DFT results

According to DD-PBE0 on HSE06 geometries, Ga$_{Mg}$ in MgO in #225 (charge 0, spin 1/2, about Oh symmetry, nucleus: Mg with 6 O at 2.06 to 2.11 Å, 4.24 Å from the atom with the most spin, mean of 6 alike) (remark: this charge is never the stable one; the isotropic part lacks core polarization) has an isotropic ²⁵Mg hyperfine coupling a of -6.48 MHz and an axial ²⁵Mg hyperfine coupling b (A∥ = a + 2b) of -0.33 MHz.